DFT results

With DFT (r2SCAN), we obtain for the aluminum-hydrogen pair (Al_Si–Hᵢ) in beta-silicon nitride (spin state with total moment 0 μB for defect charge 0 and 1 μB for defect charge -1, metastable form of the defect at charge -1) (remark: one charge is never the lowest (negative U); one charge would lose its carrier to a band; such values missed their lab check) a relaxation energy in charge state 0, from the equilibrium geometry of charge state -1 of 1.81 eV, a dimensionless Huang–Rhys coupling constant S for the defect relaxing in charge state 0 from its charge -1 geometry of 30, an effective vibrational energy ħΩ of the charge 0 state along the 0/-1 configuration coordinate of 57 meV, an effective vibrational energy ħΩ of the charge -1 state along the 0/-1 configuration coordinate of 49 meV and a free-to-bound emission linewidth at 0 K (hole capture in charge state -1) of 0.86 eV.
Calculations on a gold atom occupying a tin lattice site in tetragonal rutile tin dioxide (total magnetic moment 0 μB for q = +1 and 1 μB for q = 0) with HISS (remark: such values missed their lab check) yield a relaxation energy in charge state +1, from the equilibrium geometry of charge state 0 of 1.28 eV, a dimensionless Huang–Rhys coupling constant S for the defect relaxing in charge state +1 from its charge 0 geometry of 21, an effective vibrational energy ħΩ of the charge +1 state along the +1/0 configuration coordinate of 57 meV, a relaxation energy in charge state 0, from the equilibrium geometry of charge state +1 of 1.32 eV, a dimensionless Huang–Rhys coupling constant S for the defect relaxing in charge state 0 from its charge +1 geometry of 25 and an effective vibrational energy ħΩ of the charge 0 state along the +1/0 configuration coordinate of 49 meV.
Calculations on Au on Si's site next to interstitial Si in diamond cubic Si (Fd-3m) (net spin 1 μB at charge 0 and 0 μB at charge -1, in a metastable form at charge -1) with DFT (r2SCAN) (remark: it has rearranged away from the named sites; one charge is never the lowest (negative U); one charge would lose its carrier to a band; such values missed their lab check) yield a relaxation energy in charge state 0, from the equilibrium geometry of charge state -1 of 0.01 eV, a dimensionless Huang–Rhys coupling constant S for the defect relaxing in charge state 0 from its charge -1 geometry of 0.20, an effective vibrational energy ħΩ of the charge 0 state along the 0/-1 configuration coordinate of 33 meV, a relaxation energy in charge state -1, from the equilibrium geometry of charge state 0 of 0.01 eV, a dimensionless Huang–Rhys coupling constant S for the defect relaxing in charge state -1 from its charge 0 geometry of 0.20 and an effective vibrational energy ħΩ of the charge -1 state along the 0/-1 configuration coordinate of 33 meV.
Calculations on Mo on Al's site in alpha-Al2O3 (R-3c) (net spin 2 μB at charge -1 and 1 μB at charge -2) with DFT (r2SCAN) (remark: from an extrapolated curve; such values missed their lab check) yield a relaxation energy in charge state -2, from the equilibrium geometry of charge state -1 of 1.10 eV and a dimensionless Huang–Rhys coupling constant S for the defect relaxing in charge state -2 from its charge -1 geometry of 18.
Calculations on Mg on Ti's site in rutile TiO2 (P42/mnm) (net spin 1 μB at charge -1 and 0 μB at charge -2) with DD-r2SCAN (remark: one charge is never the lowest (negative U); depends on the cell's size; from an extrapolated curve; such values missed their lab check) yield a relaxation energy in charge state -1, from the equilibrium geometry of charge state -2 of 1.25 eV and a dimensionless Huang–Rhys coupling constant S for the defect relaxing in charge state -1 from its charge -2 geometry of 35.
Calculations on a tin atom occupying an aluminum lattice site in rhombohedral perovskite lanthanum aluminate (total magnetic moment 1 μB for q = 0 and 0 μB for q = -1) with DD-r2SCAN (remark: one charge is never the lowest (negative U); such values missed their lab check) yield a relaxation energy in charge state 0, from the equilibrium geometry of charge state -1 of 1.52 eV, a dimensionless Huang–Rhys coupling constant S for the defect relaxing in charge state 0 from its charge -1 geometry of 46, an effective vibrational energy ħΩ of the charge 0 state along the 0/-1 configuration coordinate of 29 meV, an effective vibrational energy ħΩ of the charge -1 state along the 0/-1 configuration coordinate of 34 meV and a free-to-bound emission linewidth at 0 K (hole capture in charge state -1) of 0.59 eV.
Calculations on a ruthenium atom occupying a titanium lattice site in tetragonal strontium titanate (I4/mcm, No. 140) (total magnetic moment 2 μB for q = 0 and 1 μB for q = -1) with hybrid DFT (HSE06) (remark: depends on the cell's size; may include a distortion of the host itself; such values missed their lab check) yield a relaxation energy in charge state 0, from the equilibrium geometry of charge state -1 of 0.82 eV, a dimensionless Huang–Rhys coupling constant S for the defect relaxing in charge state 0 from its charge -1 geometry of 14, an effective vibrational energy ħΩ of the charge 0 state along the 0/-1 configuration coordinate of 47 meV, a relaxation energy in charge state -1, from the equilibrium geometry of charge state 0 of 0.83 eV, a dimensionless Huang–Rhys coupling constant S for the defect relaxing in charge state -1 from its charge 0 geometry of 14 and an effective vibrational energy ħΩ of the charge -1 state along the 0/-1 configuration coordinate of 49 meV.
Calculations on the nitrogen-nitrogen pair (N_O–N_O) in monoclinic hafnium oxide (at O sites with 4 Hf neighbors (average 2.20 Å) and 4 Hf neighbors (average 2.20 Å), spin moment 1 μB in the -1 charge state and 0 μB in the -2 charge state, with the -2 charge state in a metastable structure) with DD-r2SCAN (remark: one charge is never the lowest (negative U); the pair isn't bound at some charges; such values missed their lab check) yield a relaxation energy in charge state -1, from the equilibrium geometry of charge state -2 of 1.05 eV, a dimensionless Huang–Rhys coupling constant S for the defect relaxing in charge state -1 from its charge -2 geometry of 31, an effective vibrational energy ħΩ of the charge -1 state along the -1/-2 configuration coordinate of 28 meV, a relaxation energy in charge state -2, from the equilibrium geometry of charge state -1 of 1.20 eV, a dimensionless Huang–Rhys coupling constant S for the defect relaxing in charge state -2 from its charge -1 geometry of 33 and an effective vibrational energy ħΩ of the charge -2 state along the -1/-2 configuration coordinate of 31 meV.
Calculations on the magnesium-vacancy pair (Mg_In–V_In) in cubic indium oxide (at In sites with 6 O neighbors (average 2.18 Å) and 6 O neighbors (average 2.19 Å), spin moment 0 μB in the -2 charge state and 1 μB in the -3 charge state, with the -2 charge state in a metastable structure) with HISS (remark: one charge is never the lowest (negative U); a lower electronic state was found; the pair isn't bound at some charges; from an extrapolated curve; such values missed their lab check) yield a relaxation energy in charge state -3, from the equilibrium geometry of charge state -2 of 4.78 eV.
Calculations on a palladium atom occupying a magnesium lattice site in B1 magnesium oxide (total magnetic moment 2 μB for q = 0 and 1 μB for q = -1) with DD-r2SCAN (remark: such values missed their lab check) yield a relaxation energy in charge state 0, from the equilibrium geometry of charge state -1 of 1.42 eV, a dimensionless Huang–Rhys coupling constant S for the defect relaxing in charge state 0 from its charge -1 geometry of 21, an effective vibrational energy ħΩ of the charge 0 state along the 0/-1 configuration coordinate of 61 meV, a relaxation energy in charge state -1, from the equilibrium geometry of charge state 0 of 1.47 eV, a dimensionless Huang–Rhys coupling constant S for the defect relaxing in charge state -1 from its charge 0 geometry of 22 and an effective vibrational energy ħΩ of the charge -1 state along the 0/-1 configuration coordinate of 61 meV.
With DD-r2SCAN, we obtain for the carbon-copper pair (C_O–Cuᵢ) in alpha-quartz silica (spin state with total moment 0 μB for defect charge +3 and 1 μB for defect charge +2, metastable form of the defect at charge +2) (remark: the same atoms are lower as another defect; a lower electronic state was found; the pair isn't bound at some charges; an unsure charge correction; such values missed their lab check) a relaxation energy in charge state +3, from the equilibrium geometry of charge state +2 of 1.82 eV and a relaxation energy in charge state +2, from the equilibrium geometry of charge state +3 of 1.81 eV.
Calculations on a silicon atom occupying a boron lattice site in cubic boron nitride (total magnetic moment 0 μB for q = +1 and 1 μB for q = 0) with HISS (remark: one charge is never the lowest (negative U); such values missed their lab check) yield a relaxation energy in charge state +1, from the equilibrium geometry of charge state 0 of 0.96 eV, a dimensionless Huang–Rhys coupling constant S for the defect relaxing in charge state +1 from its charge 0 geometry of 10, an effective vibrational energy ħΩ of the charge +1 state along the +1/0 configuration coordinate of 85 meV, an effective vibrational energy ħΩ of the charge 0 state along the +1/0 configuration coordinate of 54 meV and a free-to-bound emission linewidth at 0 K (hole capture in charge state 0) of 0.84 eV.
With hybrid DFT (HSE06), we obtain for Sr on In's site in zinc-blende InAs (F-43m) (remark: unreliable, as a larger cell changes the relaxation energy greatly; this method missed its lab check on levels) a reorganization energy for hole capture by the q = -1 defect of 0.26 eV.
With DFT (r2SCAN), we obtain for interstitial Ta in wurtzite GaN (P63mc) (net spin 1 μB at charge +2 and 0 μB at charge +1, in a metastable form at charge +2) (remark: the same atoms are lower as another defect; such values missed their lab check) a relaxation energy in charge state +2, from the equilibrium geometry of charge state +1 of 0.69 eV, a dimensionless Huang–Rhys coupling constant S for the defect relaxing in charge state +2 from its charge +1 geometry of 36, an effective vibrational energy ħΩ of the charge +2 state along the +2/+1 configuration coordinate of 16 meV, a relaxation energy in charge state +1, from the equilibrium geometry of charge state +2 of 0.74 eV, a dimensionless Huang–Rhys coupling constant S for the defect relaxing in charge state +1 from its charge +2 geometry of 36 and an effective vibrational energy ħΩ of the charge +1 state along the +2/+1 configuration coordinate of 18 meV.
Calculations on an oxygen-on-nitrogen antisite in sinoite (disilicon dinitride oxide) (spin state with total moment 0 μB for defect charge -1 and 1 μB for defect charge -2, metastable form of the defect at charge -2) with hybrid DFT (HSE06) (remark: one charge is never the lowest (negative U); one charge would lose its carrier to a band; from an extrapolated curve; such values missed their lab check) yield a relaxation energy in charge state -2, from the equilibrium geometry of charge state -1 of 1.31 eV and a dimensionless Huang–Rhys coupling constant S for the defect relaxing in charge state -2 from its charge -1 geometry of 38.
With DFT (r2SCAN), we obtain for a ruthenium atom occupying a silicon lattice site in 4H-silicon carbide (Si(h) site, total magnetization 0 μ_B (q = 0) and 1 μ_B (q = -1)) (remark: such values missed their lab check) a relaxation energy in charge state 0, from the equilibrium geometry of charge state -1 of 0.26 eV, a dimensionless Huang–Rhys coupling constant S for the defect relaxing in charge state 0 from its charge -1 geometry of 3.2, an effective vibrational energy ħΩ of the charge 0 state along the 0/-1 configuration coordinate of 71 meV, a relaxation energy in charge state -1, from the equilibrium geometry of charge state 0 of 0.25 eV, a dimensionless Huang–Rhys coupling constant S for the defect relaxing in charge state -1 from its charge 0 geometry of 3.1 and an effective vibrational energy ħΩ of the charge -1 state along the 0/-1 configuration coordinate of 69 meV.
With DFT (r2SCAN), we obtain for a copper atom occupying an yttrium lattice site in cubic yttrium oxide (Y sublattice position coordinated by 6 O atoms, mean separation 2.28 Å, total spin magnetization 1 μB (charge state +1), 2 μB (charge state 0), metastable state of the +1 defect) (remark: may be a broken-symmetry spin state; from an extrapolated curve; such values missed their lab check) a relaxation energy in charge state +1, from the equilibrium geometry of charge state 0 of 0.76 eV and a dimensionless Huang–Rhys coupling constant S for the defect relaxing in charge state +1 from its charge 0 geometry of 17.
Calculations on the magnesium-nitrogen pair (Mg_Zn–N_O) in IGZO (InGaZnO₄) (P2/m, No. 10) (ordered cation arrangement, O site bonded to 2 Ga and 2 Zn at 2.03 Å on average, net magnetization 1 μB (q = 0), 0 μB (q = -1)) with DD-r2SCAN (remark: the pair isn't bound at some charges; such values missed their lab check) yield a relaxation energy in charge state 0, from the equilibrium geometry of charge state -1 of 1.27 eV, a dimensionless Huang–Rhys coupling constant S for the defect relaxing in charge state 0 from its charge -1 geometry of 37, an effective vibrational energy ħΩ of the charge 0 state along the 0/-1 configuration coordinate of 30 meV, a relaxation energy in charge state -1, from the equilibrium geometry of charge state 0 of 1.28 eV, a dimensionless Huang–Rhys coupling constant S for the defect relaxing in charge state -1 from its charge 0 geometry of 36 and an effective vibrational energy ħΩ of the charge -1 state along the 0/-1 configuration coordinate of 31 meV.
Calculations on Pt on Zr's site in monoclinic ZrO2 (P21/c) (net spin 0 μB at charge -2 and 1 μB at charge -3) with HISS (remark: one charge is never the lowest (negative U); such values missed their lab check) yield a relaxation energy in charge state -2, from the equilibrium geometry of charge state -3 of 1.76 eV, a dimensionless Huang–Rhys coupling constant S for the defect relaxing in charge state -2 from its charge -3 geometry of 33, an effective vibrational energy ħΩ of the charge -2 state along the -2/-3 configuration coordinate of 50 meV and an effective vibrational energy ħΩ of the charge -3 state along the -2/-3 configuration coordinate of 40 meV.
With DD-r2SCAN, we obtain for a nitrogen atom occupying an oxygen lattice site in hexagonal lanthanum oxide (P3̄m1, No. 164) (total magnetic moment 0 μB for q = +5 and 1 μB for q = +4) (remark: an unsure charge correction; such values missed their lab check) a relaxation energy in charge state +5, from the equilibrium geometry of charge state +4 of 1.46 eV, a dimensionless Huang–Rhys coupling constant S for the defect relaxing in charge state +5 from its charge +4 geometry of 45, an effective vibrational energy ħΩ of the charge +5 state along the +5/+4 configuration coordinate of 29 meV, a relaxation energy in charge state +4, from the equilibrium geometry of charge state +5 of 1.55 eV, a dimensionless Huang–Rhys coupling constant S for the defect relaxing in charge state +4 from its charge +5 geometry of 49 and an effective vibrational energy ħΩ of the charge +4 state along the +5/+4 configuration coordinate of 28 meV.
Calculations on a selenium atom occupying an oxygen lattice site in β-gallium oxide (C2/m, No. 12) (O site type: 3 × Ga at mean 1.91 Å, spin polarization 0 μB at q = +2 and 1 μB at q = +1) with DFT (r2SCAN) (remark: a lower electronic state was found; one charge is never the lowest (negative U); such values missed their lab check) yield a relaxation energy in charge state +2, from the equilibrium geometry of charge state +1 of 1.57 eV.
With DFT (r2SCAN), we obtain for Sn on Zn's site next to interstitial H in wurtzite ZnO (P63mc) (net spin 1 μB at charge +2 and 0 μB at charge +1) (remark: one charge is never the lowest (negative U); the pair isn't bound at some charges; from an extrapolated curve; such values missed their lab check) a relaxation energy in charge state +2, from the equilibrium geometry of charge state +1 of 0.64 eV and a dimensionless Huang–Rhys coupling constant S for the defect relaxing in charge state +2 from its charge +1 geometry of 21.
With HISS, we obtain for S on O's site in HfZrO4 (Pc) (on the O site with 2 Hf + 1 Zr neighbours at a mean 2.11 Å, net spin 0 μB at charge +2 and 1 μB at charge +1, in a metastable form at charge +1) (remark: a lower electronic state was found; one charge is never the lowest (negative U); such values missed their lab check) a relaxation energy in charge state +2, from the equilibrium geometry of charge state +1 of 3.12 eV and a relaxation energy in charge state +1, from the equilibrium geometry of charge state +2 of 3.04 eV.
Calculations on an aluminum atom occupying a silicon lattice site in zirconium silicate (ZrSiO₄) (I4₁/amd, No. 141) (total magnetic moment 1 μB for q = 0 and 0 μB for q = -1) with DD-r2SCAN (remark: the same atoms are lower as another defect; such values missed their lab check) yield a relaxation energy in charge state 0, from the equilibrium geometry of charge state -1 of 1.13 eV, a dimensionless Huang–Rhys coupling constant S for the defect relaxing in charge state 0 from its charge -1 geometry of 26, an effective vibrational energy ħΩ of the charge 0 state along the 0/-1 configuration coordinate of 37 meV, a relaxation energy in charge state -1, from the equilibrium geometry of charge state 0 of 1.49 eV, a dimensionless Huang–Rhys coupling constant S for the defect relaxing in charge state -1 from its charge 0 geometry of 31 and an effective vibrational energy ħΩ of the charge -1 state along the 0/-1 configuration coordinate of 42 meV.